NbSbS [Immm]; r²SCAN+D3(BJ)+SOC (remark: doubtful: it includes the strain energy of another functional's geometry); formation energy from the elements -0.53 eV atom⁻¹